DFT results

| Formula | Space group | Case | Method | Remark | Result |
|---|---|---|---|---|---|
| the reaction CH2CH* + O* → C2H2* + OH* on Ru(0001) | - | - | harmonic transition-state theory on RPBE//rev-vdW-DF2 | - | log10 of the forward rate constant in site⁻¹ s⁻¹ at 200 °C and unit coverages -0.5; log10 of the forward rate constant in site⁻¹ s⁻¹ at 300 °C and unit coverages 1.9; log10 of the forward rate constant in site⁻¹ s⁻¹ at 400 °C and unit coverages 3.5; log10 of the reverse rate constant in s⁻¹ at 300 °C, per site at unit coverages 3.3 |
| Sr/Mo co-substituted Pca2₁ ZrO2 (Sr on 6.25% of cation sites, Mo on 6.25% of cation sites) | - | stress-free, one quasi-random Zr28Sr2Mo2O64 cell | r2SCAN+rVV10 | not checked against measurements | unit-cell parameter a 5.291 Å; lattice constant b 5.092 Å; lattice parameter c 5.116 Å |
| N on O's site in amorphous In-Ga-Zn oxide (In:Ga:Zn = 4:2:3) | - | at an O site originally bonded to Ga at 1.82 Å, Zn at 1.97 Å, Zn at 2.02 Å, In at 2.26 Å | HISS | a learned potential made the glass; not checked against measurements, and a related check on crystals missed; a single hole may be bound too weakly; one site in one model | effective correlation energy U -0.18 eV |
| dissociative attachment of a free electron to SiH2(CF3) (gas phase, products SiH(CF3)⁻ and H) | - | - | CCSD(T)//ωB97X-D3(BJ) | not checked against measurements | thermodynamic threshold (T = 0 K) 1.06 eV |
| amorphous SiO2 with 4.1 OH per nm² | - | W(CO)6 adsorbed on a full inhibitor layer of (dimethylamino)trimethylsilane (bound by SiMe3(NMe2) + H* → SiC3H9* + C2H7N; 2.8 per nm²), less one molecule per cell,, 1.45 nm² cell | transition-state theory on rev-vdW-DF2//r2SCAN+rVV10 | not checked against measurements; one patch of a glass that a learned potential made; the slab has a lower form; with estimated vibrations | Arrhenius parameter E_a of molecular desorption at 250 °C 0.39 eV; common logarithm of k_des in s⁻¹ for the molecularly adsorbed species leaving intact at 150 °C 11.8; common logarithm of k_des in s⁻¹ for the molecularly adsorbed species leaving intact at 250 °C 12.8 |
| 2H-AlN | - | O–vacancy complex (O_N–V_Al), charge -1, spin 1/2, about C1 symmetry, nucleus: Al with 4 N at 1.87 to 1.90 Å, 1.87 Å from the atom with the most spin | r2SCAN on HSE06 geometries | the isotropic part lacks core polarization | isotropic hyperfine parameter a for ²⁷Al -27.7 MHz; axial part b of the aluminum-27 hyperfine interaction (A∥ = A_iso + 2b) 0.71 MHz |
| F on O's site in amorphous In-Ga-Zn oxide (In:Ga:Zn = 1:3:2) | - | at an O site originally bonded to Ga at 1.85 Å, In at 2.09 Å, In at 2.09 Å | DD-PBE0 | a learned potential made the glass; not checked against measurements; one site in one model | reaction energy for filling the oxygen vacancy with ½F2 (charge state 0 → +1, Fermi level at the CBM, negative if favorable) -3.51 eV; reaction energy for filling the oxygen vacancy with ½F2 (charge state +2 → +1, Fermi level at the CBM, negative if favorable) -4.63 eV |
| alpha-AlF3 | R-3c, rhombohedral | Zn at an interstitial site | r2SCAN with HSE06 band edges | a further charge may be stable; a lower state may be missing | most positive stable charge state 2 e; lowest stable charge state q 0.00 e |
| InGaZnO4 | P2/m, monoclinic | Sn–O complex (Sn_Ga–O_i), Ga and Zn ordered in rows, charge 0, spin 1/2, about C1 symmetry, nucleus: Sn with 6 O at 2.00 to 2.21 Å, part of the defect, 3.9 Å from the atom with the most spin | r2SCAN on HSE06 geometries | this charge is never the stable one; the isotropic part lacks core polarization | Fermi contact term of the ¹¹⁹Sn hyperfine interaction 135 MHz; ¹¹⁹Sn dipolar hyperfine coupling T (A∥ = a_iso + 2T) -4.25 MHz |
| bare TiSi2(001) in the C54 phase | - | tetrakis(dimethylamido)hafnium adsorbed on a full inhibitor layer of pyridine (bound by pyridine → C5H4N* + H*; 3.8 per nm²), less one molecule per cell,, 1.57 nm² cell | optB88-vdW//r2SCAN+rVV10 | not checked against measurements; the slab has a lower form | adsorption energy for molecular (undissociated) adsorption, negative if favorable -1.17 eV |
| Ag2Te2O7 | Imma, orthorhombic | r2SCAN structure, axes a < c < b | DFT-PBEsol | it has a gap, or nearly one, in some functional, so may be no metal | ρ₀λ product along a (constant mean free path approximation) 140 ×10⁻¹⁶ Ω m²; resistivity–mean free path product for transport along b, constant-λ approximation 101 ×10⁻¹⁶ Ω m²; c-axis ρ₀λ figure of merit in the constant-mean-free-path approximation 164 ×10⁻¹⁶ Ω m²; ρ·λ (constant-MFP model, with ρ taken as 3/Tr σ) 130 ×10⁻¹⁶ Ω m² |
| Ca dopant on the Al sublattice at the (11-20)-plane 180° domain wall in wurtzite AlN | - | the armchair inversion boundary, charge -1, one defect per 107 Å² of wall, wall moving held flat | PBEsol on r2SCAN+rVV10 geometries | not checked against measurements; uncorrected for its images' field, which can attract the wall | energy barrier for the domain wall to step through the defect in the easier direction 1.691 eV; energy barrier for the domain wall to step through the defect in the harder direction 1.692 eV; E_a for domain-wall motion past the defect (overall, easy direction) 2.011 eV; overall barrier to wall passage through the defect, higher-barrier direction 2.012 eV |
| dissociative attachment of a free electron to an isolated InBr molecule to form In⁻ and Br | - | - | PBE0-D3(BJ)//ωB97X-D3(BJ) | not checked against measurements; an atom's spin-orbit lowering may be too small | thermodynamic threshold (T = 0 K) 3.49 eV |
| bare Mo(110) slab | - | O atom (in C5MoO5; bonded to C, and to 3 Mo of the surface) of the adsorbed product of the step Mo(CO)6 → Mo(CO)5* + CO*, coverage 0.89 per nm² | r2SCAN ΔSCF on r2SCAN+rVV10 geometries | not checked against measurements; the product may have lower forms | O 1s binding energy plus the adsorbate-free surface's work function, minus the 1s binding energy of O bonded to C in gaseous hexacarbonylmolybdenum -3.40 eV; initial-state part of the O 1s shift (relative to O bonded to C in gaseous hexacarbonylmolybdenum, after adding the adsorbate-free surface's work function) -0.22 eV; final-state (screening) part of the O 1s shift (relative to O bonded to C in gaseous hexacarbonylmolybdenum, after adding the adsorbate-free surface's work function) -3.18 eV |
| amorphous Al2O3 | - | reaction Al-O + CH3OH → Al-OCH3 + H-O of one molecule with one Al-O bond, at one 2.08 Å bond picked for a low transition state, with the attacked Al bonded to 5 O, and the leaving O to 3 Al at angles of 88° and 125° to the bond | r2SCAN+rVV10 | a learned potential made the glass | calculated band gap at Γ of the host cell before the molecule is added 4.31 eV; calculated HOMO–LUMO gap of the reactant-complex cell at Γ 4.52 eV |
| Y on the Hf sublattice paired with a missing O atom at the 180° ferroelectric domain wall on (010) in polar orthorhombic (Pca2₁) Hf0.5Zr0.5O2 | - | with the tetragonal pattern kept and the polar layers in register, cations ordered in planes that alternate along c, charge +1, defect at (0, 0, 0) and (0.25, -0.25, -0.25) of the non-polar parent's cell, 3-fold O site, one defect per 53 Å² of wall | HSE06 on r2SCAN+rVV10 geometries | not checked against measurements; uncorrected for its images' field, which can attract the wall; the defect changes its form as the wall passes | absolute value of the defect energy difference between the two domains 0.050 eV |
| hydroxylated monoclinic HfO2 (-111) facet with 2.3 terminal OH and 2.3 μ-OH groups per nm² | - | surface Hf atom (bonded to 6 O, and to Cl of the adsorbate; 1.6 Å below the adsorbate-free surface's top heavy atom; one of 2 alike) beside intact adsorbed TaCl5, coverage 0.76 per nm² | r2SCAN ΔSCF on r2SCAN+rVV10 geometries | its lab check passed, but had no case like this; a bond of the surface opens; less sure for a transition metal in a compound | Hf 4f7/2 binding energy shift relative to the substrate peak 0.21 eV; Hf 4f7/2 core-level shift excluding final-state screening, relative to the same line of the substrate 0.22 eV; final-state relaxation term in BE(Hf 4f7/2) − BE(substrate Hf 4f7/2) -0.01 eV |
| the second transition state in the aqueous cleavage of the Si-N bond of Si(NH2)3-NHSiH3 (a cluster model of silicon nitride) by HF with H3PO4 | - | 3 further explicit waters, etchant at 1 mol/L, its parts already together, associative path; at this point: H transfer | B3LYP-D4/C-PCM | - | Si(central)–N(leaving) bond length 1.708 Å; imag. freq. (abs. value) 930 1/cm |
| RuAl | Pm-3m, cubic | suspended (100)-oriented film, 3.13 nm in thickness,, 21 atomic layers, both faces Al-terminated | PBEsol on rescaled r2SCAN geometries | not checked against measurements | energy per atom relative to the bulk crystal at 0 K (excess atoms referenced to Al metal) 0.043 eV per atom; excess energy normalised by nominal surface area (T = 0 K, extra atoms referred to aluminum metal) 0.82 J/m^2 |
| the reaction SiH3SiH* → SiH3* + SiH* on Si-terminated TaSi2(10-12) | - | - | r2SCAN+rVV10//rev-vdW-DF2 | not checked against measurements | energy change of the surface reaction, each species adsorbed on its own -0.24 eV |
| Mn at the coincidence interface of Cu(111) with N-terminated WC-type TaN(0001) | - | one solute atom per 0.66 nm², matched at 4:3 surface cells, rotated by 30°, TaN strained by -0.6% and -0.6% | DFT-r2SCAN | not checked against measurements; an idealized interface, with no sites tried inside the TaN; the fracture surfaces are metastable | solute segregation energy to the free TaN fracture surface relative to a substitutional site in bulk Cu (negative if bound) -1.68 eV |
| Pca2_1 Hf0.5Zr0.5O2 (111) slab in vacuum (5 cation layers) | - | polar axis c, Hf and Zr in alternate planes, 1×2 cell, with 1 × (F⁻ added on the positive face and O replaced by F on the negative face) per 91 Å² cell | r2SCAN+rVV10 | not checked against measurements; includes the effect of the field from its faces' net charge | excess stress per surface in the direction of the 7.14 Å cell edge (positive values tensile) 3.55 N/m; half the slab's total excess 2D stress perpendicular to the 7.14 Å lattice vector (tensile positive) 3.07 N/m; per-face excess shear stress magnitude along the 7.14 Å cell vector 0.14 N/m |
| P42/nmc-phase HfO2 whose cation sites are 3.12% Be and whose O sites are 1.56% vacant, the vacancies compensating the dopant | - | stress-free, one quasi-random Hf31BeO63 cell | r2SCAN+rVV10 | this method missed its lab check; the tetragonal cell is distorted, and is tetragonal only on average; the cell is held, and may deform if free | mean static relative permittivity at constant strain 38.0; smallest principal static relative permittivity, strain-clamped 18.8; intermediate principal static dielectric constant (strain-clamped) 42.5; ε_max^S (static, largest principal value) 52.5 |
| glassy Ga2O3 | - | Ga atom (neighbours O at 1.78, 1.85, 1.89, 1.91 and 2.32 Å; nearest metal Ga at 2.92 Å; 4.92 Å from the defect) at an O vacancy (charge +1; the missing O was bonded to 3 Ga; nearest metals Ga at 1.9 Å, Ga at 2.4 Å, Ga at 3.0 Å, Ga at 3.2 Å and Ga at 3.7 Å) | LAK on r2SCAN geometries | a learned potential made the glass; this form is never the stable one in HSE06 | local s spin magnetization inside the PAW sphere 0.001 electrons; p-projected spin density integrated over the atomic PAW sphere 0.001 electrons; d-projected spin population within the atomic PAW sphere 0.001 electrons |
| Si(110), with one H on each top Si atom | - | etch step (*Si)(*SiH)SiF2 + HF(g) + H2O(g) → (*Si)SiF3 + *SiH2 + H2O(g) (HF breaking the Si-Si chain bond, with H2O as the proton's relay; once the site has reacted with 1 HF), 1.25 nm² cell | transition-state theory on r2SCAN+rVV10 | this method missed its lab check on barriers; a lower path may exist | log10 of the rate constant in s⁻¹ for passage from the adsorbed state through the TS at 25 °C -7.5; log10 of the rate constant in s⁻¹ for passage from the adsorbed state through the TS at 250 °C 0.3; log10 of the rate constant in s⁻¹ for passage from the adsorbed state through the TS at 600 °C 4.5 |
| bare Al(111) slab | - | F atom (in F5Mo; bonded to Mo) of the adsorbed product of the step MoF6 → MoF5* + F*, coverage 0.91 per nm² | PBEsol ΔSCF on r2SCAN+rVV10 geometries | its lab check passed, but had no case like this; the product may have lower forms; a charge-transfer final state, so the main line may lie higher | binding energy E_b of the fluorine 1s level with respect to the Fermi energy after calibration to one experimental line 683.33 eV |
| NH2/NH-terminated amorphous Si3N4 (4.3 NH2/nm², 4.3 NH/nm²) | - | (1,3-cyclohexadiene)(p-cymene)ruthenium adsorbed on a full inhibitor layer of acetic acid (bound by AcOH + NH2* → C2H3O2* + NH3; 4.3 per nm²), 1.16 nm² cell | transition-state theory on HSE06-D3(BJ)//r2SCAN+rVV10 | not checked against measurements; one patch of a glass that a learned potential made; the slab has a lower form; with estimated vibrations | Arrhenius parameter E_a of molecular desorption at 250 °C 0.87 eV; common logarithm of k_des in s⁻¹ for the molecularly adsorbed species leaving intact at 150 °C 8.5; common logarithm of k_des in s⁻¹ for the molecularly adsorbed species leaving intact at 250 °C 10.5; common logarithm of k_des in s⁻¹ for the molecularly adsorbed species leaving intact at 350 °C 11.9 |
| aqueous [Zr(CO3)(OH)2(H2O)3] complex | - | pentagonal bipyramidal, singlet, ligand bound by 2 O; ligand, in any protonation state: carbonate | B3LYP-D4/C-PCM with no outer waters | - | maximum harmonic frequency ω_max 3830 1/cm |
| Si–Si bond oxidation in Si(OH)3-SiH3 (Si cluster model) by aqueous ClO⁻ | - | 3 further explicit waters, etchant at 1 mol/L, one-step oxidation | ωB97M-V/SMD//B3LYP-D4 | this method missed its lab check | Gibbs free energy of the reactant complex relative to the separated reactants at 25 °C 11.4 kJ mol⁻¹; Gibbs energy of the transition state relative to the separated reactants (2 Si-O bonds form, Si-Si breaks and O-Cl breaks, 25 °C) 34.7 kJ/mol; ΔG of the product complex vs. separated reactants (25 °C) -521.9 kJ mol⁻¹ |
| gaseous ClOF | - | name: fluorooxochlorine | ωB97M-V without VV10//ωB97X-D3(BJ) | - | magnitude of the dipole moment 2.00 D |
| gas-phase reaction [CoI2]2 → 2 CoI2 | - | - | ωB97M-V//PBE0-D3(BJ) | not checked against measurements; spin-contaminated; a ground state's spin is unsure; spin-orbit coupling is treated only roughly | 298 K dissociation enthalpy 131.8 kJ mol⁻¹; reaction Gibbs free energy at 298 K and 1 bar 87 kJ mol⁻¹; reaction Gibbs free energy at 500 K and 1 bar 54 kJ mol⁻¹; reaction Gibbs free energy at 700 K and 1 bar 20 kJ mol⁻¹ |
| Ni | Fm-3m | Zr on Ni's site | DFT-PBEsol | - | local moment of the impurity atom -0.1 μB; difference in total spin moment between the defective and perfect supercells, M(defect) − M(perfect) -4.4 μB |